Task: estimate the DFT-HSE06 result for Hg₂AgBS₄ [I-4].
Answer: conduction-band effective mass 0.15 m_0

Task: estimate the MS-B86bl result for SnCa₆S₈ [Fm-3m].
Answer: conduction-band effective mass 0.41 m_0